DFT results

Within r²SCAN-D4//ωB97X-D3(BJ), the gas-phase dissociative electron attachment e⁻ + Hf(NMe2)2(OEt) → Hf(NMe2)(OEt) + NMe2⁻ (remark: not checked against measurements) is found to have a thermochemical reaction threshold ΔE(0 K) of 3.56 eV. the gas-phase dissociative electron attachment e⁻ + MoF4Cl → MoF3Cl⁻ + F was studied in r²SCAN-D4//ωB97X-D3(BJ) (remark: not checked against measurements), where its thermochemical reaction threshold ΔE(0 K) equals 1.94 eV. the gas-phase dissociative ionization e⁻ + AuMe(PH3) → AuMe⁺ + PH3 + 2 e⁻ was studied in r²SCAN-D4//ωB97X-D3(BJ) (remark: not checked against measurements), where its thermochemical reaction threshold ΔE(0 K) equals 10.99 eV. Within r²SCAN-D4//ωB97X-D3(BJ), the gas-phase electron-impact dissociative ionization ZrClBr + e⁻ → Br⁺ + ZrCl + 2e⁻ (remark: not checked against measurements; a ground state's spin is unsure) is found to have a thermochemical reaction threshold ΔE(0 K) of 16.47 eV. the gas-phase dissociative electron attachment e⁻ + PtCp(OH) → PtCp⁻ + OH was studied in r²SCAN-D4//ωB97X-D3(BJ) (remark: not checked against measurements), where its thermochemical reaction threshold ΔE(0 K) equals 2.38 eV. Within PBE0-D3(BJ)//ωB97X-D3(BJ), the gas-phase dissociative ionization e⁻ + SnMe3(NHMe) → SnMe3⁺ + NHMe + 2 e⁻ (remark: not checked against measurements) is found to have a thermochemical reaction threshold ΔE(0 K) of 9.12 eV. the PbI + I⁻ channel of DEA to gaseous PbI$_2$ was studied in r²SCAN-D4//ωB97X-D3(BJ) (remark: not checked against measurements), where its thermochemical reaction threshold ΔE(0 K) equals -0.66 eV. the gas-phase dissociative ionization e⁻ + RuEt → Ru + C2H5⁺ + 2 e⁻ was studied in CCSD(T)//ωB97X-D3(BJ) (remark: not checked against measurements; a species has a lower, rearranged form; an atom's spin-orbit lowering may be too small), where its thermochemical reaction threshold ΔE(0 K) equals 10.20 eV. Within PBE0-D3(BJ)//ωB97X-D3(BJ), the gas-phase dissociative electron attachment e⁻ + Ta(OH)3 → Ta(OH)2⁻ + OH (remark: not checked against measurements) is found to have a thermochemical reaction threshold ΔE(0 K) of 4.73 eV. the dissociative attachment of a free electron to ZnCl(OSiH$_3$) (gas phase, products Zn(OSiH$_3$)⁻ and Cl) was studied in ωB97M-V//ωB97X-D3(BJ) (remark: not checked against measurements), where its thermochemical reaction threshold ΔE(0 K) equals 2.36 eV. Within ωB97M-V//ωB97X-D3(BJ), the gas-phase dissociative ionization e⁻ + Ru(CNMe) → Ru + CNMe⁺ + 2 e⁻ (CNMe: methyl isocyanide) (remark: not checked against measurements; an atom's spin-orbit lowering may be too small) is found to have a thermochemical reaction threshold ΔE(0 K) of 13.17 eV. the gas-phase dissociative ionization e⁻ + MoCpBr2 → MoCpBr + Br⁺ + 2 e⁻ was studied in B2GP-PLYP-D3(BJ)//ωB97X-D3(BJ) (remark: not checked against measurements), where its thermochemical reaction threshold ΔE(0 K) equals 14.97 eV. the gas-phase dissociative electron attachment e⁻ + Se(OMe)2 → Se(OMe)⁻ + OCH3 was studied in CCSD(T)//ωB97X-D3(BJ) (remark: not checked against measurements), where its thermochemical reaction threshold ΔE(0 K) equals 0.65 eV. the CHI + Cl⁻ channel of DEA to gaseous CHClI was studied in ωB97M-V//ωB97X-D3(BJ) (remark: not checked against measurements; a ground state's spin is unsure), where its thermochemical reaction threshold ΔE(0 K) equals 0.15 eV. the dipolar dissociation (DD) channel e⁻ + HCO → O⁻ + [CH]⁺ + e⁻ (gas phase) was studied in r²SCAN-D4//ωB97X-D3(BJ) (remark: not checked against measurements), where its thermochemical reaction threshold ΔE(0 K) equals 17.98 eV. the dissociative attachment of a free electron to SiFBr$_2$ (gas phase, products SiBr$_2$⁻ and F) was studied in CCSD(T)//ωB97X-D3(BJ) (remark: not checked against measurements), where its thermochemical reaction threshold ΔE(0 K) equals 3.18 eV. Within B2GP-PLYP-D3(BJ)//ωB97X-D3(BJ), the electron-induced cleavage of a free Ru(C$_2$H$_4$)(CO)$_2$ molecule into neutral Ru(C$_2$H$_4$)(CO), the CO⁺ fragment ion and 2 outgoing electrons (remark: not checked against measurements; a ground state's spin is unsure) is found to have a thermochemical reaction threshold ΔE(0 K) of 16.04 eV. Within ωB97M-V//ωB97X-D3(BJ), the gas-phase reaction e + SiH$_3$(NC$_4$H$_8$) → SiH$_3$ + NC$_4$H$_8$⁺ + 2e with rearrangement of the cation (ligand: pyrrolidino) (remark: not checked against measurements) is found to have a thermochemical reaction threshold ΔE(0 K) of 8.99 eV. the gas-phase dissociative electron attachment e⁻ + i-C3F7I → CF3CFI⁻ + CF3 (parent molecule: heptafluoro-2-iodopropane) was studied in r²SCAN-D4//ωB97X-D3(BJ) (remark: not checked against measurements), where its thermochemical reaction threshold ΔE(0 K) equals 1.29 eV. the gas-phase dissociative electron attachment e⁻ + FeCpCl(CO)2 → FeCpCl(CO)⁻ + CO was studied in ωB97M-V//ωB97X-D3(BJ) (remark: not checked against measurements; a ground state's spin is unsure), where its thermochemical reaction threshold ΔE(0 K) equals -0.88 eV. the gas-phase dissociative ionization e⁻ + AlHF → AlH + F⁺ + 2 e⁻ was studied in PBE0-D3(BJ)//ωB97X-D3(BJ) (remark: not checked against measurements), where its thermochemical reaction threshold ΔE(0 K) equals 22.69 eV. Within ωB97M-V//ωB97X-D3(BJ), the gas-phase electron-impact dissociative ionization GeHBr$_2$ + e⁻ → H⁺ + GeBr$_2$ + 2e⁻ (remark: not checked against measurements) is found to have a thermochemical reaction threshold ΔE(0 K) of 14.77 eV. Within ωB97M-V//ωB97X-D3(BJ), the gas-phase dissociative ionization e⁻ + Ge(tBu)Cl3 → Ge(tBu)Cl2⁺ + Cl + 2 e⁻ (remark: not checked against measurements) is found to have a thermochemical reaction threshold ΔE(0 K) of 11.36 eV. the CCl$_2$Br + Cl⁻ channel of DEA to gaseous CCl$_3$Br was studied in r²SCAN-D4//ωB97X-D3(BJ) (remark: not checked against measurements), where its thermochemical reaction threshold ΔE(0 K) equals -0.86 eV.